Simulation summary

Q: What does DFT (r2SCAN) give for a neutral silicon-site vacancy (site 2 of 4) in GeSi$_{4}$ in Imma (supercell of 30 atoms, under germanium-rich conditions)?
A: The defect formation energy is 3.58 eV.